Simulation summary

formula & symmetry & case & theory & remark & surface energy [J/m2] \\
\hline
GaScMg & Pnma, #62 & (001) facet, 16.6 Å film & BEEF-vdW & doubtful: it includes the strain energy of another functional's geometry & 1.2 \\
In4AuRh & P4/mmm, #123 & (101) facet, 11.1 Å film & hybrid DFT (HSE06) & doubtful: it includes the strain energy of another functional's geometry & 0.8 \\
Pb2SnSe3 & Cmmm & (100) surface, 9.1 Å film & DFT (PBEsol) & doubtful & 0.2 \\
CuSr2P2O8 & C2/m, #12 & (001) facet, 6.3 Å film & DFT (r2SCAN) & not the ground state & 0.4 \\
AuLa2Ge & P4/mmm, #123 & (110) facet, 5.1 Å film & DFT (r2SCAN) & - & 0.8 \\
Ca3Mg2In2 & Immm & (010) surface, 10.0 Å film & BLYP & - & 0.6 \\
ZnAg2CaF8 & C2/m, #12 & (010) facet, 10.3 Å film & DFT-LDA & doubtful: it includes the strain energy of another functional's geometry & 0.5 \\
Ir5Ti4Sc & P4/mmm, #123 & (110) facet, 8.3 Å film & r2SCAN+SOC & doubtful: it includes the strain energy of another functional's geometry & 2.2 \\
TiPo & P63/mmc, #194 & (10-10) facet, 9.7 Å film & hybrid DFT (HSE06) & doubtful: it includes the strain energy of another functional's geometry & 0.4 \\
copper antimony disulphide (CuSbS2) & C2/c, #15 & (110) facet, 14.7 Å film & DFT (PBEsol) & doubtful: the cells may differ in a second way, such as a distortion that only some of them made, so their differences needn't come from the stated change & 0.0 \\
GdVO4 & I41/a & (001) surface, 5.6 Å film & BEEF-vdW & doubtful: it includes the strain energy of another functional's geometry & 0.6 \\
AlRu6Ti5 & Immm, #71 & (001) facet, 12.9 Å film & HSE12s & doubtful: it includes the strain energy of another functional's geometry & 3.3 \\
Ga2MnMo3C2 & P3m1, #156 & (11-20) facet, 4.5 Å film & DFT (PBEsol) & - & 2.5 \\
Hf5RuRh4 & P4/mmm & (110) surface, 7.0 Å film & DFT (PBEsol) & - & 1.9 \\
ZnCd4S3Se2 & Cm, #8 & (010) facet, 6.2 Å film & DFT (r2SCAN) & - & 0.4 \\
RbNa2SbO4 & I-42m & (100) surface, 8.9 Å film & MS-PBEl & doubtful: it includes the strain energy of another functional's geometry & 0.5 \\
CoTiAs & Pnma, #62 & (010) facet, 7.3 Å film & vdW-DF-cx & doubtful: it includes the strain energy of another functional's geometry & 2.5 \\
Sr3AsSb & Pmmn & (100) surface, 7.1 Å film & mBEEF & doubtful: it includes the strain energy of another functional's geometry & 0.7 \\
layered perovskite SRO214 & - & (100) facet, 5.7 Å film & DFT (r2SCAN) & - & 1.3 \\
MgPtPd4 & Cmmm & (100) surface, 7.8 Å film & HISS & doubtful: it includes the strain energy of another functional's geometry & 1.5 \\
CrV11 & Cmmm, #65 & (010) facet, 18.8 Å film & hybrid DFT (HSE06) & doubtful: it includes the strain energy of another functional's geometry & 2.7 \\
Y2FeCo3 & P63/mmc & (10-10) surface, 13.2 Å film & DFT (r2SCAN) & doubtful: it includes the strain energy of another functional's geometry & 1.3 \\
samarium sesquioxide (Sm2O3) & P-3m1, #164 & (0001) facet, 17.3 Å film & PET-OMat-S (machine-learned potential) & - & 0.8 \\
Pd3W & Pmmn, #59 & (100) facet, 9.0 Å film & rev-vdW-DF2 & doubtful: it includes the strain energy of another functional's geometry & 2.3 \\